Calculated properties

Formula & Symmetry & Functional & Result \\
\hline
K$_{2}$CuP & No. 63 & r2SCAN+rVV10 & shortest Cu–P distance 2.22 Å; closest K–K contact distance 3.29 Å \\
AgPbUS$_{4}$ & No. 74 & r2SCAN+rVV10 & shortest U–S distance 2.56 Å; shortest Ag–S distance 2.64 Å; shortest Pb–S distance 2.80 Å \\
Sc$_{2}$WRu$_{5}$B$_{2}$ & No. 127 & r²SCAN & shortest Ru–B distance 2.20 Å; shortest W–Ru distance 2.61 Å; shortest Sc–B distance 2.72 Å \\
Zn$_{7}$Al$_{3}$ & No. 12 & r²SCAN & shortest Zn–Al distance 2.72 Å; closest Zn–Zn contact distance 2.74 Å \\
Pb$_{2}$(CO$_{3}$)Cl$_{2}$ & No. 127 & r²SCAN & shortest C–O distance 1.28 Å; shortest Pb–O distance 2.37 Å; shortest Pb–Cl distance 3.04 Å \\
Mg$_{3}$Rh$_{4}$Si & No. 139 & r²SCAN & shortest Mg–Rh distance 2.57 Å; shortest Rh–Si distance 2.57 Å \\
PtCu$_{2}$Sn$_{4}$ & No. 166 & r²SCAN & shortest Pt–Cu distance 2.63 Å; shortest Cu–Sn distance 2.66 Å; shortest Pt–Sn distance 2.76 Å \\
NiCu$_{2}$Zn$_{6}$ & No. 164 & r²SCAN & shortest Ni–Zn distance 2.46 Å; shortest Cu–Zn distance 2.48 Å; closest Zn–Zn contact distance 2.53 Å \\